Calculated properties

Task: estimate the TM result for a (001)-cut slab of Ta-Sn compound TaSn (roughly 11 Å in thickness, outermost Sn sites occupied by Ga).
Answer: E_vac − EF 4.14 eV

Q: What does HSE06 give for the (100) surface of Fe2NiGa (space group I4/mmm) (6.9 Å film) (remark: doubtful)?
A: The E_vac − EF is 4.21 eV.

Task: estimate the BEEF-vdW result for the (010) surface plane of hafnium tantalum niobium carbide (Hf3TaNb2C6) (space group C2/m) (film thickness 4.8 Å).
Answer: E_vac − EF 4.00 eV

Q: What does LDA give for the (100) surface of TaPd3 (space group P21/m) (9.5 Å film)?
A: The E_vac − EF is 4.97 eV.

Q: What does vdW-DF3-opt2 give for the (100) Zr3CP surface (space group Cmcm) (film thickness 3.4 Å)?
A: The E_vac − EF is 3.35 eV.

Q: What does OFR2 give for an isolated sheet of ZrHf3SeTe7 (space group Cm) (2 layers thick)?
A: The E_vac − EF is 4.76 eV.

Task: estimate the HSE06 result for the (001) surface plane of manganese gallium germanide (MnGaGe) (space group I4/mmm) (film thickness 17.2 Å) (remark: doubtful).
Answer: E_vac − EF 4.97 eV

Q: What does AM05 give for the (11-20) surface plane of Ba-Ag-Cu compound Ba2AgCu (space group R3m) (film thickness 4.6 Å)?
A: The E_vac − EF is 1.82 eV.